Simulation summary

Crystal, Space group, Case, expt., Theory, Result
Ce1 Mg1 N1 Sb1, "P4/nmm, no. 129", -, -, r2SCAN+rVV10, incompressibility 66 GPa
Na1 O8 Ta3, "P2_1/c, no. 14", -, -, r2SCAN, G 66 GPa; E 168 GPa
NiAs-type scandium monotelluride, "P6_3/mmc, no. 194", -, "density = 5.65 g/cm³ (hexagonal, 298 K)", r2SCAN, density ρ 5.58 g/cc; energy relative to competing phases -12 meV/atom; E_coh per atom 4.49 eV/atom; density of states at the Fermi level 0.69 per eV per atom
PdGa2, Fm-3m, (331) surface, -, r2SCAN, E_surf 1.0 J m⁻²
Ag2 Ge1 Ra1 S4, "I-42m, no. 121", (001) surface plane, -, r2SCAN+rVV10, ionization potential (IP) 5.3 eV
BaIn5, P6/mmm, -, -, r2SCAN, incompressibility 34 GPa
Sn4 Tc1 Zn1, "I4/mcm, no. 140", -, -, r2SCAN, G 52 GPa; E 132 GPa
La2 Mg1 Sb4, "P-4m2, no. 115", spin polarisation off, -, vdW-DF-cx, density ρ 6.26 g/cc; density of states at the Fermi level 0.302 per eV per atom